Calculations on the attack of aqueous OH⁻ on the SiGe cluster model Si(GeH<sub>3</sub>)<sub>2</sub>(OH)-SiH<sub>3</sub> with cleavage of the Si–Si bond (explicit solvation by 3 further H2O, 1 mol dm⁻³ etchant, by an associative mechanism) with PBE0-D3(BJ)/SMD//B3LYP-D4 (remark: this method missed its lab check) yield a maximum Gibbs energy rise from the reactants or any minimum to a later transition state at 25 °C of 63.6 kJ mol⁻¹ and a log10 of the per-bond transition state theory rate in s⁻¹ at 25 °C in 1 M etchant of 1.7.

Calculations on fluorine incorporated in place of oxygen in an amorphous oxide of In, Ga and Zn in the atomic ratio 1:3:2 (charge -1, as a fluoride ion, with two electrons trapped near it, with F bonded to Ga at 1.94 Å, Zn at 2.10 Å) with DFT (r2SCAN) (remark: a learned potential made the glass; the ion has left its site, so it's more like an interstitial near a neutral vacancy) yield a maximum harmonic wavenumber ν̃_max of the defect atoms, host held fixed of 385 cm-1 and a net atomic charge of that F from Bader analysis of -0.81 e.

Calculations on Mg<sub>i</sub> in rutile germanium dioxide with r2SCAN with HSE06 band edges + a hydrogenic model with r2SCAN's band mass (remark: a lower state may be missing; the host's gap may be too narrow) yield a (+/2+) defect level above the top of the valence band of 3.67 eV, a (+/2+) defect level below the bottom of the conduction band of 0.09 eV, a (0/+) defect level above the top of the valence band of 3.73 eV and a (0/+) defect level below the bottom of the conduction band of 0.02 eV.

With r2SCAN+rVV10, we obtain for the P21/c monoclinic phase of Hf<sub>0.5</sub>Zr<sub>0.5</sub>O<sub>2</sub> with Y dopants at 6.25% of cation sites and charge-neutralizing O vacancies at 1.56% of sites (epitaxially strained to the (111) plane of the polar phase at +1% biaxial strain, in its own lowest-energy orientation, single Hf<sub>15</sub>Zr<sub>15</sub>Y<sub>2</sub>O<sub>63</sub> SQS) (remark: the monoclinic phase is strongly distorted) a ρ of 7.589 g cm⁻³ and an effective polar optical phonon frequency of 242 cm-1.

With rev-vdW-DF2, we obtain for CH3C(CH3)NH adsorbed on Mo(111) (remark: this method missed its lab check on binding energies) a harmonic ΔG<sub>ads</sub> at 200 °C, 10 Pa of -0.76 eV, a harmonic ΔG<sub>ads</sub> at 300 °C, 10 Pa of -0.48 eV and a harmonic ΔG<sub>ads</sub> at 400 °C, 10 Pa of -0.20 eV.

With hybrid DFT (HSE06), we obtain for Fe<sub>i</sub> in β-silicon nitride (spin-polarized, total moment 2 μB at charge state 0 and 3 μB at charge state -1, not the lowest-energy structure but a metastable one at charge state -1) (remark: from an extrapolated curve; such values missed their lab check) a Franck–Condon energy E<sub>FC</sub> in final charge state -1, from the ground-state geometry of initial charge state 0 of 1.50 eV and a Huang-Rhys parameter for charge state -1, from the relaxed geometry of charge state 0 of 29.

With scalar-relativistic r2SCAN, we obtain for the P + Ta system (two neutral atoms in free space) (most stable electronic state found within the spin-unrestricted approach) a twice the total spin projection (2S_z) at 0.6 Å of 0.00, a twice the total spin projection (2S_z) at 0.7 Å of 0.00, a twice the total spin projection (2S_z) at 0.8 Å of 0.00, a twice the total spin projection (2S_z) at 0.9 Å of 0.00, a twice the total spin projection (2S_z) at 1 Å of 2 and a twice the total spin projection (2S_z) at 1.1 Å of 2.

Calculations on a Cl atom (in Cl2Hf; bonded to Hf) of the adsorbed product of the step O-H* + O-HfCl3* → (O)2HfCl2* + HCl (earlier: HfCl4 binds at O-H and loses Cl as HCl) on surface-hydroxylated (0001) α-Al<sub>2</sub>O<sub>3</sub> (areal density of bridging OH = 15.3 nm⁻²) (surface concentration Γ = 0.73 nm⁻²) with HSE06 ΔSCF on r2SCAN+rVV10 geometries (remark: not checked against measurements; the product may have lower forms) yield a Cl 2p3/2 binding energy minus that of Cl bonded to Hf in gaseous HfCl<sub>4</sub> of -3.79 eV.

With BEEF-vdW on rev-vdW-DF2 geometries, we obtain for an ordered monolayer of the thiol C12H26S (R-SH → RS* + ½ H2, R = dodecyl) on pristine (111) facet of Rh (4.6 × 10¹⁴ molecules/cm², 2 per cell) (remark: not checked against measurements) a ΔE<sub>rxn</sub> per molecule (vs uncoated surface + gas, negative if favourable) of -2.27 eV and a bare-surface work function Φ<sub>0</sub> of 5.36 eV.

Calculations on F solute at the Σ3 (112)[1-10] STGB in fcc Cu (areal solute density 1/0.63 nm⁻²) with DFT (r2SCAN) (remark: not checked against measurements) yield a solute energy at the fracture surface, left in place after cleavage, relative to substitutional solution in bulk Cu (negative = segregates) of -2.15 eV.

With LDA on r2SCAN+rVV10 geometries, we obtain for an unsupported (111) nanosheet comprising 8 cationic layers of orthorhombic Pca21-HfO<sub>2</sub> (polar axis ∥ c, uncapped, with in-plane lattice relaxation, areas quoted as cut) (remark: not checked against measurements; includes the effect of the field from its faces' net charge) a slab energy in excess of the bulk crystal divided by the total area of both surfaces of 1.735 J m⁻² and an energy measured from that of the bulk P21/c monoclinic structure of 352.6 meV per cation.

Calculations on Rb5Cd2Tl11 (Amm2) (r2SCAN structure, axes a < c < b) with PBEsol + Boltzmann transport with a constant relaxation time (remark: the same calculation in r2SCAN missed its lab check on Hall coefficients for a constant mean free path; may not be converged; so anisotropic that a polycrystal's value can lie far from the mean) yield a low-field Hall coefficient R<sub>0</sub> for H ∥ a at T = 295 K of 1.51 ×10⁻¹⁰ m³/C, an ordinary Hall coefficient for B ∥ b and ω<sub>cτ</sub> ≪ 1 at 295 K (R<sub>H</sub> < 0 for electrons) of 26.1 ×10⁻¹⁰ m³/C, an initial slope dρ_H/dB of the ordinary Hall resistivity at 295 K for B ∥ c (negative if electron-like) of 26.6 ×10⁻¹⁰ m³/C and a low-field ordinary Hall constant at 295 K, averaged over field directions (positive if hole-like) of 18.1 ×10⁻¹⁰ m³/C.

Calculations on gaseous Mo(iPrCp)H2 (name: dihydrido(isopropylcyclopentadienyl)molybdenum) with PBE0-D3(BJ)//ωB97X-D3(BJ) (remark: not checked against measurements; a ground state's spin is unsure) yield an adiabatic electron affinity of 1.05 eV and a negative-ion vertical detachment energy of 1.23 eV.

Calculations on H<sub>i</sub> in diamond (carbon) (charge state q = 0, spin S = 1/2, defect density 1×10²⁰ cm⁻³) with HSE06 (partly with r2SCAN force constants) + T-matrix and Boltzmann transport (remark: the same calculation in r2SCAN missed its lab check; leaves out scattering by the defect's spin or reorientation; from a small supercell, whose images affect the defect strongly) yield a lattice thermal conductivity suppression (1 − κ<sub>L</sub>/κ<sub>L</sub>,0) at 300 K of 48 % and an excess thermal resistivity at 300 K of 0.36 m K/kW.

With DFT (r2SCAN), we obtain for Al<sub>3</sub>Zr(111) (L1_2, Cu3Au prototype) with one H* adsorbate per cell (surface area per cell: 116 Å²) a d(Al–H), mean over bonds between added atoms and substrate of 1.92 angstrom and a d(Zr–H), mean over bonds between added atoms and substrate of 2.05 angstrom.

Calculations on the transition state for the gas-phase ligand-exchange reaction GeCl<sub>4</sub> + SiH<sub>3</sub>N(CH<sub>3</sub>)<sub>2</sub> → GeCl<sub>3</sub>N(CH<sub>3</sub>)<sub>2</sub> + SiH<sub>3</sub>Cl (on the singlet potential energy surface) with ωB97X-D3(BJ) yield a Si···Cl separation in the nascent bond of 2.33 angstrom and a Mayer bond order between the bond-forming Si and Cl atoms of 0.65.

Calculations on W<sub>i</sub> in ordered Hf<sub>0.5</sub>Zr<sub>0.5</sub>O<sub>2</sub> (P-1, triclinic) (ordered phase of the alloy) with r2SCAN with HSE06 band edges (remark: a lower state may be missing; a further charge may be stable) yield a highest stable charge state of 6 e and a lowest stable net charge of 0.00 e.

With r2SCAN+rVV10, we obtain for a surface Co atom (bonded to 9 Co, and to N of the adsorbate; 0.2 Å above the adsorbate-free surface's top heavy atom) beside reacted N2O (split into N2 (on Co) and O (on Co)) on pristine cobalt (0001) substrate (surface concentration Γ = 1.19 nm⁻²) (remark: other products may be lower) a d<sub>min</sub>(Co–Co) of 2.43 angstrom, a maximum Co–Co bond length of 2.55 angstrom and a Co–N bond length to the adsorbate of 1.86 angstrom.

Calculations on P<sub>O</sub> in β-gallium oxide (C2/m, monoclinic) (charge 0, spin 1/2, on the O site with 3 Ga at a mean 1.91 Å, about Cs symmetry, nucleus: Ga with 4 O at 1.84 to 1.87 Å, 3.06 Å from the atom with the most spin, mean of 2 alike) with hybrid DFT (HSE06) (remark: this charge is never the stable one; the isotropic part lacks core polarization) yield an isotropic hyperfine parameter a(⁶⁹Ga) of -28.0 MHz and an axial hyperfine coupling constant b of ⁶⁹Ga (with A∥ = a + 2b) of 1.24 MHz.

Calculations on the gas-phase reaction Ta(CH2SiMe3)Cl4 → TaCl4 + CH2SiMe3 with PBE0-D3(BJ) yield an enthalpy of bond dissociation at 298 K of 245.4 kJ mol⁻¹ and a ΔS<sub>rxn</sub> at 298 K and 1 bar of 216 J/(mol K).

Calculations on the protolytic elimination of HCl from MoCl<sub>4</sub> + HI to form MoCl<sub>3</sub>I in the gas phase with ωB97M-V//ωB97X-D3(BJ) (remark: this method missed its lab check on activation energies) yield an enthalpic barrier at 298 K from infinitely separated reactants along the triplet reaction path of 56.2 kJ mol⁻¹.

With r2SCAN-D4/SMD//B3LYP-D4 with no outer waters, we obtain for the aqueous equilibrium [Ru(H2O)6]³⁺ + CH4N2S ⇌ [Ru(CH4N2S)(H2O)5]³⁺ + H2O (ligand, in any protonation state: thiourea) (remark: the same calculation in ωB97M-V/SMD missed its lab check; the method's mean absolute error on like measurements is 8.8 log units) a log10 K<sub>assoc</sub> at T = 25 °C of 12.3.

Calculations on the reaction N-H* + SiMe2(NMe2)2 → N-SiMe2(NMe2)* + HNMe2 (SiMe2(NMe2)2 = bis(dimethylamino)dimethylsilane) on AlN(0001) with three NH<sub>2</sub> and one NH<sub>3</sub> per four surface Al atoms (A = 1.00 nm² per cell) with r2SCAN+rVV10 (remark: the polar slab has an unscreened field) yield a d<sub>TS</sub>(H–N) of the bond formed in the reaction of 1.07 angstrom, a d<sub>TS</sub>(Si–N) of the bond formed in the reaction of 2.26 angstrom, a d<sub>TS</sub>(N–H) of the bond cleaved in the reaction of 1.69 angstrom, a d<sub>TS</sub>(Si–N) of the bond cleaved in the reaction of 2.05 angstrom, a lower bound on the magnitude of the imaginary vibrational frequency at the transition state of 104 cm-1 and a zero-point energy of the transition state less that of the separated reactants of 0.14 eV.

With r2SCAN-D4//ωB97X-D3(BJ), we obtain for the gas-phase ion-pair formation e⁻ + Br2 → Br⁺ + Br⁻ + e⁻ (parent molecule: bromine) (remark: not checked against measurements) a thermochemical threshold at 0 K of 10.47 eV.

With PBE0-D3(BJ)/SMD//B3LYP-D4, we obtain for F⁻-mediated Ge–Ge scission of GeH(GeH<sub>3</sub>)(SiH<sub>3</sub>)-GeH<sub>3</sub> (a cluster representing SiGe) in aqueous medium (1 M etchant, +3 explicit H2O, direct reaction, no adduct formed) (remark: this method missed its lab check; ωB97M-V's barriers for Ge and SiGe are far above those from measured etch rates) a maximum Gibbs energy rise from the reactants or any minimum to a later transition state at 25 °C of 169.7 kJ mol⁻¹ and a log10 of the per-bond transition state theory rate in s⁻¹ at 25 °C in 1 M etchant of -16.9.

With DFT (r2SCAN), we obtain for interstitial F in amorphous Ga-Zn oxide (Ga:Zn = 5:1) (charge -1, as a fluoride ion, with F bonded to Ga at 1.93 Å, Ga at 2.18 Å) (remark: a learned potential made the glass) a maximum harmonic wavenumber ν̃_max of the defect atoms, host held fixed of 415 cm-1 and a net atomic charge of that F from Bader analysis of -0.80 e.

Calculations on the cleavage of the Ge–Te bond by HCl in water for the GeH<sub>2</sub>(OH)-TeGeH<sub>3</sub> cluster model of GeTe (3 additional explicit water molecules, 1 M preassociated etchant, direct pathway without adduct formation) with LC-ωPBE-D3(BJ)/SMD//B3LYP-D4 (remark: this method missed its lab check; the change with temperature is unreliable) yield a log10(k<sub>Eyring</sub>/s⁻¹) per bond at 80 °C with 1 mol/L pre-associated etchant of 2.9.

With r2SCAN+rVV10, we obtain for 1,3-dimethylimidazol-2-ylidene adsorbed on methylated amorphous SiO<sub>2</sub> with 2.8 × 10¹⁴ Si-CH<sub>3</sub>/cm² and 1.4 × 10¹⁴ OH/cm² (SiOCH model) (A = 1.45 nm² per cell) (remark: not checked against measurements; one patch of a glass that a learned potential made; the slab may have a lower form) an adsorption energy for molecular (undissociated) adsorption, negative if favourable of -1.26 eV.

With RPBE//rev-vdW-DF2, we obtain for the elementary step CH<sub>3</sub>CO* + * → CH<sub>3</sub>* + CO* on Ru(10-15) (remark: not checked against measurements) a reaction energy E<sub>rxn</sub>, non-interacting separate adsorbates of -0.57 eV.

Calculations on a W self-adatom on W(110) with 25 at.% Ni in the outermost layer with transition-state theory on RPBE with r2SCAN+rVV10's prefactor (remark: not checked against measurements; the added element's arrangement is assumed) yield a single-path hopping rate in the most favourable direction at 25 °C of 4.6e-11 s⁻¹, a single-path hopping rate in the most favourable direction at 100 °C of 1.7e-06 s⁻¹, a single-path hopping rate in the most favourable direction at 250 °C of 0.29 s⁻¹ and a single-path hopping rate in the most favourable direction at 400 °C of 220 s⁻¹.

Calculations on Ir(acac)(CO)2 adsorbed on Ir(111) precovered with 1.2 acac per nm² (1.61 nm² cell, acac: acetylacetonate) with rev-vdW-DF2 (remark: this method missed its lab check on clean surfaces) yield a ΔE<sub>ads</sub> (negative for stable adsorption) of -2.75 eV and a change in adsorption energy relative to the clean surface (positive = weaker binding) of 0.24 eV.

Calculations on H/IrAl(110), CsCl-type substrate, H coverage of 7.9 atoms/nm² after random deposition and anneal (mean over 2 configurations, 101 Å² surface unit cell) with DFT (r2SCAN) yield a d(Ir–H), mean over bonds between added atoms and substrate of 1.62 angstrom.